[DFT (PBEsol)] Cu2Mg2Ba3P4 [No. 164]: min. optical phonon freq. at Γ (imag. as negative) = 52.38 cm⁻¹
[DFT (PBEsol)] Ti6SeO5 [No. 189], biaxially strained by -1% in the (10-10) plane: min. optical phonon freq. at Γ (imag. as negative) = 175.7 cm⁻¹
[DFT (r2SCAN)] ordered AlP0.4As0.2Sb0.4 [No. 160], biaxially strained by -3% in the (0001) plane: min. optical phonon freq. at Γ (imag. as negative) = 42.72 cm⁻¹
[DFT (PBEsol)] InGa3AsBi3 [Amm2], -0.5% biaxial strain in the (001) plane: min. optical phonon freq. at Γ (imag. as negative) = 25.85 cm⁻¹
[DFT (PBEsol)] GaAlCuS3Br [No. 8], +1.5% shear deformation between [001] and [010]: min. optical phonon freq. at Γ (imag. as negative) = 50.71 cm⁻¹
[HSE12s] dhcp Pd, +1.6% uniaxial deformation along [11-20], cell otherwise fixed: min. optical phonon freq. at Γ (imag. as negative) = 36.23 cm⁻¹
[HISS] ordered Mg0.2Cd0.4Hg0.4Se [No. 119]: min. optical phonon freq. at Γ (imag. as negative) = 25.01 cm⁻¹
[PET-OMAD-S (machine-learned potential)] TiZnAgCuS4 [No. 82]: min. optical phonon freq. at Γ (imag. as negative) = 68.54 cm⁻¹
[SevenNet-l3i5 (machine-learned potential)] Ba2CaTe3 [P-3m1]: min. optical phonon freq. at Γ (imag. as negative) = 46.13 cm⁻¹
[DFT (r2SCAN)] La2Ge2Se [R-3m], +0.75% shear strain between [0001] and [11-20]: min. optical phonon freq. at Γ (imag. as negative) = 86.69 cm⁻¹
[DFT (r2SCAN)] ordered In0.5Ga0.5P0.25Sb0.75 [No. 160]: min. optical phonon freq. at Γ (imag. as negative) = 31.87 cm⁻¹
[DFT (PBEsol)] CdHfN2 [R-3m], +1.6% biaxial strain in the (0001) plane: min. optical phonon freq. at Γ (imag. as negative) = 61.51 cm⁻¹, average electronic part of the relative permittivity = 9.751, mean long-wavelength refractive index = 3.123, refractive index difference ne − no = -0.284